Calculated properties

According to r²SCAN+rVV10, C19H10O3 [P-1] has a conduction-band effective mass at 2° from the a axis of 4.4 m_0 and an electron effective mass me* at 3° from c of 8.8 m_0.
At the r2SCAN meta-GGA level, Sr2ScPaO6 [P21/c] shows an effective electron mass at 7° to the [10−1] direction of 28 m_0.
At the r²SCAN+rVV10 level, NaPdPSe4 [I4/mcm] shows an effective mass of conduction electrons within the a–b plane of 0.91 m_0 and a me*[001] of 0.23 m_0.
At the r²SCAN+rVV10 level, K2PtTe2 [Immm] shows an electron effective mass along a of 0.20 m_0, a me*[001] of 0.49 m_0 and a b-axis electron effective mass of 1.5 m_0.
According to r²SCAN+rVV10, Cs2TiS3 [Cmcm] has a me*[001] of 0.39 m_0, an electron effective mass along a of 15 m_0 and a b-axis electron effective mass of 17 m_0.
According to r²SCAN+rVV10, C6H4ClCu2N5 [Cc] has an electron effective mass along a of 1.6 m_0 and a b-axis electron effective mass of 3.4 m_0.
According to r²SCAN+rVV10, C8H16N4S2 [P-1] has a conduction-band effective mass at 3° from the a axis of 2.5 m_0 and an electron effective mass me* at 7° from c of 14 m_0.
According to r²SCAN+U, Rb2FeF4 [I4/mmm] has an effective mass of conduction electrons within the a–b plane of 0.49 m_0 and a me*[001] of 0.56 m_0.